Simulation summary

According to rev-vdW-DF2, MoO2Cl on the Si-terminated (110) surface of Mo3Si precovered with 8.9 O/nm² (slab area 1.35 × 10⁻¹⁴ cm² per cell) (remark: the surface itself rearranges; the layer rearranges into a higher form than its reference, and a lower one may exist; the layer has a lower arrangement that the search missed) has a shortest interfacial Mo–Si bond, adsorbate Mo to surface Si of 2.42 Å, a nearest-neighbor distance from adsorbate Mo to surface Mo of 2.82 Å, a shortest interfacial O–Si bond, adsorbate O to surface Si of 1.70 Å, a shortest interfacial O–Mo bond, adsorbate O to surface Mo of 2.20 Å, a length of the Mo–Cl bond in the adsorbed state of 2.33 Å and a r_max(Mo–O), adsorbate-internal bonds of 1.98 Å.